Computed values

Q: What does r²SCAN on HSE06 geometries give for the germanium-manganese pair (Ge_Ga–Mn_Ga) in hexagonal GaN (charge 0, spin 5/2, about C1 symmetry, nucleus: Ga with 4 N at 1.91 to 1.96 Å, 3.18 Å from the atom with the most spin, the higher in isotropic coupling's size of 2 such)?
A: The quadrupole coupling eQVzz/h of ⁶⁹Ga is -8.89 MHz and the net spin on the atom (in its Voronoi cell) is 0.008 electrons.